{"formula": "monoclinic ZrO2", "sg": "P21/c", "case": "Sr on Zr's site next to interstitial H, charge -1, C1 symmetry, local vibrational mode: the highest of 2, mainly a stretch of O-H", "xc": "PBEsol at r2SCAN's lattice", "remark": "the structure may be metastable in r2SCAN; rough, as the stretch pulls hard on its neighbours", "harmonic vibrational frequency [cm-1]": 3189}
{"formula": "clean Mo(110) surface", "case": "bis(ethylbenzene)molybdenum adsorbed on a full inhibitor layer of aniline (bound by aniline → C6H6N* + ½ H2; 2.6 per nm²), less one molecule per cell,, 1.54 nm² cell", "xc": "r2SCAN+rVV10", "remark": "not checked against measurements; a structure isn't fully relaxed", "adsorption energy of the intact molecule, negative when bound [eV]": -1.43}